First-principles data

At the r2SCAN on HSE06 geometries level, Fe on Hf's site in monoclinic HfO2 in P21/c (charge -1, spin 5/2, about C1 symmetry, nucleus: O with 2 Hf at 2.02 to 2.03 Å and 1 Fe at 2.06 Å, 2.06 Å from the atom with the most spin) shows a quadrupole coupling eQVzz/h of ¹⁷O of -1.14 MHz and a net spin on the atom (in its Voronoi cell) of 0.133 electrons. At the PBEsol ΔSCF on r2SCAN+rVV10 geometries level, a C atom (in C4H13N2Si; bonded to 3 H and N; one of 4 alike) of the adsorbed product of the step Si-H* + SiH(NMe2)3 → Si-SiH(NMe2)2* + HNMe2 on Si(100)-(2×1):H with H–Si–Si–H dimers (adsorbate coverage of 0.85 per nm²) (remark: not checked against measurements; the product may have lower forms) shows a core-level C 1s binding-energy shift (relative to C bonded to 3 H and N in gaseous SiH(NMe2)3) of -1.11 eV. At the r2SCAN level, the Mg$_{\mathrm{Zn}}$ defect in IGZO in #10 (ordered-cation model, ground-state structure for each q) (remark: not checked against measurements) shows a relaxation volume (charge 0) of -0.5 Å³, a slope of the formation energy with tensile biaxial strain in the (001) plane (charge 0) of -10 meV/% and a slope of the formation energy with tensile strain under uniaxial stress along [100] (charge 0) of -6 meV/%. At the transition-state theory on optB88-vdW//r2SCAN+rVV10 level, the reaction O-H* + HfCp(NMe2)3 → O-Hf(C5H5)(NMe2)2* + HNMe2 (HfCp(NMe2)3 = (cyclopentadienyl)tris(dimethylamido)hafnium) at a full inhibitor layer of trimethoxy(phenyl)silane (bound by SiPh(OMe)3 + H* → SiC8H11O2* + CH4O; 2.1 per nm²), less one molecule per cell, on a-SiO$_2$ with an OH site density of 4.1 sites/nm² (lateral cell area 1.45 nm², under 10 Pa of gas) (remark: not checked against measurements; one patch of a glass that a learned potential made; the reference layer relaxed to a lower form; the slab has a lower form; with estimated vibrations) shows a log10 of the net rate per site in s⁻¹, ignoring competing reactions (150 °C) of 4.1, a log10 of the net rate per site in s⁻¹, ignoring competing reactions (250 °C) of 4.1 and a log10 of the net rate per site in s⁻¹, ignoring competing reactions (350 °C) of 4.0.